Simulation summary

Q: What does B3LYP-D4/C-PCM with 12 explicit outer waters give for [Au(SO4)(OH)]2− in water (linear, singlet, ligand bound by 1 sulfuryl O; ligand, in any protonation state: sulfate)?
A: The ⟨d(Au–O_sulfuryl)⟩ is 2.062 Å, the average Au–O(hydroxide) bond length is 2.017 Å, the number of solute–outer water hydrogen bonds with the solute as donor is 0.00 and the nHB accepted from outer-shell waters is 8.